Calculated properties

* MgMn3Ge2O8 (C2/m): r2SCAN meta-GGA magnetic moment per atom 0.00 μB per atom
* PdPtSe₂S₂, two-dimensional (2D) nanosheet, +2.25% uniaxial strain along a shortest lattice vector: DFT (PBE) electron affinity 4.38 eV
* KZnLuH₆ (P3m1): DFT (PBEsol) electron band mass 0.39 m₀
* In3Al2BN6 (P31m), +1% uniaxial strain along [0001]: PET-MAD-S 1.6 (machine-learned potential) atomic volume 12.0 A^3/atom
* LiBiTeO₆ (Imma): PET-MAD-S 1.6+D3(BJ) (machine-learned potential) atomic volume 15.5 A^3/atom
* ordered Hf₀.₅Zr₀.₅S₂ (P2/m): PBE+D3(BJ) atomic volume 21.7 A^3/atom
* silver indium oxide (P4/mmm): DFT-LDA mean magnitude of the group velocity on the Fermi surface 2.477 10⁵ m/s
* FePI (Pmn2₁), +1% uniaxial strain along [010]: DFT (PBEsol) theoretical energy gap 0.29 eV
* InNbC₂ (P6₃mc): DFT (PBEsol) theoretical energy gap 0.42 eV
* TaGeSi (P4/mmm): DFT (PBE) (remark: doubtful: it includes the strain energy of another functional's geometry) heat of formation -0.26 eV per atom
* Be₃ZnS₂Se₂ (I4/mmm): DFT-LDA (remark: doubtful) density of states N(E) averaged over approximately E_F ± 0.2 eV 0.084 states/eV per atom
* B1 magnesium oxide, +3% biaxial strain in the (001) plane: r2SCAN meta-GGA electron band mass 0.35 m₀
* ordered ZnS₀.₅Se₀.₅ (R3m): r2SCAN+D4 harmonic average of the effective mass of holes over crystal directions 0.365 m₀
* ThAu₂Ge₂ (P4/nmm): r2SCAN meta-GGA theoretical density 12.43 g/cm^3, mean nearest-neighbor separation 2.702 Å, a 4.482 Å, unit-cell parameter c 10.26 Å, average distance from the Au site to its first coordination shell 2.592 Å
* Ge3N2P2 (Pm), +2% biaxial strain in the (001) plane: SevenNet-0 (machine-learned potential) atomic volume 17.0 A^3/atom
* ordered Sn₀.₂₅Si₀.₇₅O₂ (C2/m), +1% biaxial strain in the (010) plane: DFT (PBEsol) maximum first-shell bond length around oxygen 2.004 Å, lattice strain Δd/d_0 of the (010) planes -0.561 %
* HgZnSSe (P3m1): LAK heat of formation -0.47 eV per atom
* rutile TiO2 (P42/mnm): DFT (PBEsol) E − E(P3121) -112.7 meV per atom
* Sr2LaTaO6 (Pmm2): r2SCAN meta-GGA theoretical energy gap 2.88 eV
* Al3PAsSb (P3m1), +2% uniaxial strain along [11-20], other dimensions held: DFT (PBE) mean nearest-neighbor separation 2.481 Å, min. Sb–1NN distance 2.611 Å, maximum first-shell bond length around antimony 2.689 Å
* beta-tin telluride, +0.75% biaxial strain in the (0001) plane: DFT (PBE) (remark: doubtful: the gap is so narrow that the bands may be crossed or inverted) theoretical direct gap E_g,dir 0.069 eV [experiment: unstrained SnTe (Fm-3m): band gap = 0.18 eV]
* tantalum pentoxide (Cmmm), started as Cmmm: GLLB-SC theoretical energy gap 4.51 eV [experiment: Ta2O5 (phase not stated): band gap = 4.2 eV (300 K)]
* Cu₂FeSiTe₄ (Fmm2), +1.6% biaxial strain in the (001) plane, other dimensions held: DFT (PBEsol) magnetic moment per atom 0.00 μB per atom
* LuNi2 Laves phase (Fd-3m), +1.6% uniaxial strain along [001]: optB88-vdW theoretical energy gap 0.00 eV
* Ta₅WC₂N₄ (Cm): r2SCAN meta-GGA (remark: doubtful: it includes the strain energy of another functional's geometry) heat of formation -0.98 eV per atom
* SrPbTi₂O₆ (Pmm2), +4.5% shear strain between [001] and [100]: DFT (PBEsol) strain energy per atom 5.681 meV per atom, shear stress τ 3.481 GPa
* wurtzite GaSb (P63mc): r2SCAN meta-GGA isotropic shear modulus μ (Hill approximation) 32.49 GPa, E_VRH 81.12 GPa, c11 99.77 GPa, c12 37.89 GPa, c13 21.47 GPa [experiment: GaSb (F-43m): Young's modulus = 85 GPa (polycrystal, 298 K); GaSb (phase not stated): shear modulus = 34.2 GPa (isotropic average)]
* Sn₂GeZnO₄, two-dimensional (2D) nanosheet: DFT (PBEsol) (remark: without LO-TO splitting) highest phonon wavenumber at q = 0 (without LO–TO splitting) 562 cm-1
* CsCl-type BeNi: DFT (PBEsol) atomic volume 8.6 A^3/atom
* Pb₃HfTi₂O₉ (Cmmm): r2SCAN meta-GGA (remark: doubtful: it includes the strain energy of another functional's geometry) heat of formation -2.66 eV per atom
* Pb₂BiTaO₆ (P4/mmm), on the lattice of Ba2BiTaO6: DFT (PBEsol) (remark: doubtful) density of states N(E) averaged over approximately E_F ± 0.2 eV 0.167 states/eV per atom
* TaNbO₅ (I4mm), at 8 GPa: HSE06@PBE theoretical energy gap 3.31 eV